Simulation summary

| Compound | Case | Theory | Remark | Elastic constant C44 [GPa] | Elastic constant C55 [GPa] | Elastic constant C66 [GPa] |
|---|---|---|---|---|---|---|
| polar orthorhombic ZrO₂ with Ti substituting for 6.25% of the cations | ε_biax = +2%, (111) film, one Zr₃₀Ti₂O₆₄ SQS, monodomain, axes: 1 long, 3 along P (P = 0 in fluorite) | r2SCAN+rVV10 | not checked against measurements | 77 | 52 | 96 |
| polar orthorhombic Hf₀.₅Zr₀.₅O₂ with Ge substituting for 9.38% of the cations | zero external stress, one Zr₁₅Hf₁₄Ge₃O₆₄ SQS supercell, one domain, index 1 for the long axis and 3 for the polar axis, pointing along P relative to fluorite | r2SCAN | not checked against measurements | 76 | 33 | 91 |
| Pca2₁ HfO₂ with Sc on 6.25% and Ta on 6.25% of the cation sites | zero external stress, one Hf₂₈Sc₂Ta₂O₆₄ SQS supercell, one domain, index 1 for the long axis and 3 for the polar axis, pointing along P relative to fluorite | r2SCAN | not checked against measurements | 95 | 91 | 134 |
| Pca2₁ HfO₂ with Y on 3.12% and Nb on 3.12% of the cation sites | zero external stress, one Hf₃₀YNbO₆₄ SQS supercell, one domain, index 1 for the long axis and 3 for the polar axis, pointing along P relative to fluorite | HSE06 | not checked against measurements | 97 | 89 | 132 |